First-principles data

TaW2Mo8(100) (C2/m, #12), film thickness 11.2 Å
functional: r2SCAN+SOC
density of states within about 0.2 eV of the Fermi energy: 0.701 states/eV per atom

HfTa2Te6 (C2/m, #12), sheet, 1-layer slab
functional: optPBE-vdW
workfunction: 4.78 eV

Bi2SSeCl2 (P3m1), Sb substituting for Bi (next to 3 Cl and 3 Se), 1 in 8
functional: MS1
remark: doubtful: it includes the strain energy of another functional's geometry
substitution energy: 0.35 eV

SrNiSi2(11-20) (R3m, #160), film thickness 9.7 Å
functional: optB86b-vdW
remark: doubtful
density of states within about 0.2 eV of the Fermi energy: 0.500 states/eV per atom

D019 Ni3Sn
functional: LDA
density of states within about 0.4 eV of the Fermi energy: 0.832 states/eV per atom

YRu2CP (Cmcm, #63)
functional: r2SCAN+SOC
remark: doubtful: it includes the strain energy of another functional's geometry
E_f: -0.81 eV/atom

ordered Sn0.5Si0.5O2 (P63mc, #186)
functional: MS2
m_e*: 0.49 m₀

Sr2Au3Ag (Cm, #8)
functional: MACE-MPA-0 (machine-learned potential)
lowest optical-branch frequency at the BZ center (negative for an imaginary mode): 38.00 cm⁻¹

ordered In0.5Ga0.5S0.125Se0.875 (Cm, #8), Sn incorporated on the Ga sublattice (Sn_{Ga}) (site 1 of 4), site fraction 1/8
functional: r2SCAN
remark: doubtful
total spin moment per cell: 0.222 μB
maximum atom-resolved spin moment: 0.031 μB

KSb4F13 (I-4, #82), neutral F vacancy defect (Vac_{F}) (site 3 of 4), 36-atom supercell, referenced to the pure elements
functional: r2SCAN
E_form: 4.82 eV

La4PdNi (P4/mcc, #124)
functional: WC
density of states within about 0.4 eV of the Fermi energy: 1.150 states/eV per atom

CsAgBr2, (100) film, roughly 10 Å in thickness, outermost Ag sites occupied by Au
functional: PBEsol
avg. NN distance r_NN: 2.778 Å
thickness between the outermost atoms: 8.683 Å

Li2GeO3 (Imm2, #44)
functional: PBEsol
reciprocal of the direction-averaged inverse hole effective mass: 2.157 m₀

PdNi3B2 (Fmm2, #42)
functional: PET-OMat-S (machine-learned potential)
mean atomic volume: 9.6 Å^3/atom

Pb4Cd2Sn2AsTe7 (Cm), far pair
functional: HSE06
theoretical HOMO-LUMO gap: 0.000 eV

Au2Cu8Si, (100) film, approximately 13 Å thick, indexed in the ordered unit cell, with Ag on the outermost Au sites
functional: HSE06
workfunction: 4.05 eV